Simulation summary

| Compound | Symmetry | Case | Method | Remark | Mean density of states in a window of roughly ±0.2 eV centred on E_F [states/eV per atom] |
|---|---|---|---|---|---|
| TaNb3AsP3 | Cm | +1% biaxial strain in the (001) plane | vdW-DF | doubtful | 0.151 |